crystal  case  functional  remark  result
La-doped polar orthorhombic ZrO2 (Pca2₁) with La on 12.5% of cation sites and charge-compensating vacancies on 3.12% of O sites  epitaxially strained to the (001) plane of the polar phase at -2% biaxial strain, in its own lowest-energy orientation, single Zr28La4O62 SQS  HSE06 on r2SCAN+rVV10 geometries  not checked against measurements; the best-oriented polar phase is strongly distorted  calculated Eg (counting any defect levels) 5.2 eV
tetragonal (P42/nmc) Hf0.5Zr0.5O2 doped with Sr on 3.12% of the cation sites, with compensating vacancies on 1.56% and uncompensated vacancies on 1.56% of the O sites  fully relaxed Zr16Hf15SrO62 supercell, one special quasi-random structure  HSE06 on r2SCAN+rVV10 geometries  not checked against measurements; the tetragonal cell is distorted, and is tetragonal only on average  calculated Eg (counting any defect levels) 2.2 eV
anatase TiO2 with 1 Gd for Ti and 1 Ta for Ti in 16 formula units  lowest arrangement found, stress-free, space group P1  DD-PBE0 on r2SCAN+rVV10 geometries  not checked against measurements; 4f levels left out  calculated Eg 3.6 eV
SnS-type SnSiSeTe monolayer with an upper Si–Se sublayer and a lower Sn–Te sublayer  relaxed from a polar initial structure  DFT (LDA)  not checked against measurements; another form is lower than the polar one  calculated Eg 0.5 eV
Ba,Mo co-doped antipolar orthorhombic Pbca HfO2 with 6.25% Ba and 6.25% Mo on the cation sites  fully relaxed Hf28Ba2Mo2O64 supercell, one special quasi-random structure  DFT-PBEsol  not checked against measurements  calculated Eg (counting any defect levels) 1.4 eV
titanium-doped HfO2, monoclinic P21/c polymorph, 12.5% cation-site doping  epitaxially strained to the (111) plane of the polar phase at -2% biaxial strain, in its own lowest-energy orientation, single Hf28Ti4O64 SQS  r2SCAN+rVV10  not checked against measurements; the monoclinic phase is strongly distorted  calculated Eg (counting any defect levels) 3.5 eV
zb-Zn0.67Mg0.33O with 4.17% S on the anion sublattice  fully relaxed Zn32Mg16O46S2 supercell, one special quasi-random structure  DFT-PBEsol  the same calculation in HSE06 missed its lab check  calculated Eg (counting any defect levels) 1.3 eV
Al-doped polar orthorhombic ZrO2 (Pca2₁) with Al on 12.5% of cation sites and charge-compensating vacancies on 3.12% of O sites  (111) film, +2% biaxial strain, one Zr28Al4O62 SQS, lowest-barrier unconstrained switching path found, 32 f.u.  HSE06 on r2SCAN+rVV10 geometries  the polar phase is strongly distorted  calculated Eg (at the transition state) 5.1 eV
zinc blende GaN co-doped with 12.5% Li and 12.5% P on the cation sites  fully relaxed Ga36Li6P6N48 supercell, one special quasi-random structure  HSE06 on r2SCAN+rVV10 geometries  this method missed its lab check  calculated Eg (counting any defect levels) 2.2 eV
wurtzite AlN:Mg,Zr (25 cation% Mg, 25 cation% Zr, substituted only in every second basal plane)  lowest unconstrained ferroelectric switching pathway identified for 48 f.u., Al24Mg12Zr12N48 supercell, zero external stress  HSE06 on r2SCAN+rVV10 geometries  -  calculated Eg (at the transition state) 3.0 eV
Sc,P-codoped polar orthorhombic HfO2 (Pca2₁) with 6.25% Sc and 6.25% P on the cation sites  fully relaxed Hf28Sc2P2O64 supercell, one special quasi-random structure  DFT-r2SCAN  not checked against measurements  calculated Eg (counting any defect levels) 4.8 eV
wurtzite AlN:Be (18.8% of cation sites) with compensating N vacancies (6.25% of N sites)  fully relaxed Al39Be9N45 supercell, one special quasi-random structure  HSE06 on r2SCAN+rVV10 geometries  this method missed its lab check  calculated Eg (counting any defect levels) 3.3 eV
Sr-Ta co-doped m-HfO2 (P21/c), 3.12 cat% Sr and 6.25 cat% Ta  fully relaxed Hf29Ta2SrO64 supercell, one special quasi-random structure  DFT-HSE06  not checked against measurements  calculated Eg (counting any defect levels) 5.3 eV
antipolar orthorhombic (Pbca) Hf0.5Zr0.5O2 with Ga on 9.38% of the cation sites and P on 9.38% of the cation sites  stress-free, one quasi-random Hf13Zr13Ga3P3O64 cell  HSE06 on r2SCAN+rVV10 geometries  not checked against measurements  calculated Eg (counting any defect levels) 5.0 eV
Lu-doped polar orthorhombic ZrO2 (Pca2₁) with Lu on 6.25% of cation sites and charge-compensating vacancies on 1.56% of O sites  epitaxially strained to the (111) plane of the polar phase at +2% biaxial strain, in its own lowest-energy orientation, single Zr30Lu2O63 SQS  HSE06 on r2SCAN+rVV10 geometries  not checked against measurements  calculated Eg (counting any defect levels) 4.9 eV
rs-AlN with 4.17 cation% Be and 4.17 cation% Sn  fully relaxed Al44Be2Sn2N48 supercell, one special quasi-random structure  DFT-PBEsol  the same calculation in HSE06 missed its lab check  calculated Eg (counting any defect levels) 3.5 eV
polar orthorhombic (Pca21) HfO2 with Al on 12.5% of the cation sites and compensating vacancies on 3.12% of the O sites  (001) film at 0% biaxial strain, one quasi-random Hf28Al4O62 cell, uniform polarization reversal with the polar and spacer layers swapping roles  HSE06 on r2SCAN+rVV10 geometries  a more distorted form of the stress-free polar phase is lower  calculated Eg (at the transition state) 5.6 eV
rutile-type TiO2 with 1 Lu and 1 Ta substituted on the Ti sublattice per 16-formula-unit cell  lowest-energy arrangement identified, zero stress, space group Cm (No. 8)  HSE06 on r2SCAN+rVV10 geometries  not checked against measurements; the rutile cell can't hold a distortion that may lower it; 4f levels left out  calculated Eg 3.4 eV
polar orthorhombic (Pca21) ZrO2 with Sc on 6.25% of the cation sites and H on 3.12% of the anion sites  zero external stress, single Zr30Sc2O62H2 SQS cell, concerted ferroelectric switching by O migration across the cation layers via Pbcm  HSE06 on r2SCAN+rVV10 geometries  -  calculated Eg (at the transition state) 5.6 eV
wurtzite AlN co-doped with Be (25% of cation sites) and Si (25% of cation sites)  zero stress, one Al24Be12Si12N48 SQS supercell, coherent switching path through the planar layered-hexagonal structure  HSE06 on r2SCAN+rVV10 geometries  -  calculated Eg (at the transition state) 3.3 eV
wurtzite polymorph of GaN with P substituting for 4.17 of every 100 anions  supercell of Ga48P2N46, σij = 0 for all components  HSE06 on r2SCAN+rVV10 geometries  this method missed its lab check  calculated Eg (counting any defect levels) 2.8 eV
layered hexagonal Al0.75Sc0.25N (layers constrained to be planar) co-doped with 4.17% Ca on the cation sublattice and 4.17% O on the anion sublattice  fully relaxed Al34Sc12Ca2N46O2 supercell, one special quasi-random structure  DFT-PBEsol  the same calculation in HSE06 missed its lab check  calculated Eg (counting any defect levels) 1.9 eV
Al-P co-doped Pbcn HfO2 (9.38 cat.% Al, 9.38 cat.% P)  fully relaxed Hf26Al3P3O64 supercell, one special quasi-random structure  HSE06 on r2SCAN+rVV10 geometries  not checked against measurements  calculated Eg (counting any defect levels) 5.6 eV
AP-stacked heterobilayer of GaSe-structured AlSe over HfSe2 with the AbC BaaB stacking sequence  stacking order: bottom → top, anions: uppercase, in-plane lattices: strained to match  DFT (LDA)  not checked against measurements  calculated Eg 0.3 eV